Ge2Sb4Sr3 [No. 9]
functional: r²SCANh
energy of formation: -0.78 eV/atom